dissociative ionization of gaseous CHF2Br into CHF2 + Br⁺ + 2 e⁻ by electron impact by r2SCAN-D4//ωB97X-D3(BJ) => 0 K thermochemical limit for the reaction 14.70 eV
dissociative electron ionisation of isolated P(NH2) (products: P⁺, NH2, 2 e⁻) by r2SCAN-D4//ωB97X-D3(BJ) (remark: not checked against measurements; a ground state's spin is unsure) => 0 K thermochemical limit for the reaction 13.73 eV